First-principles data

1. tetragonal Ta2Mo3 in No. 123, (110)-oriented surface, d_slab = 4.5 Å: EAM (force field) γ_surf 2.14 J m-2
2. orthorhombic ordered Mg0.5Zn0.5Te in No. 62, (100)-oriented surface, d_slab = 11.2 Å: DFT-PBEsol γ_surf 0.29 J m-2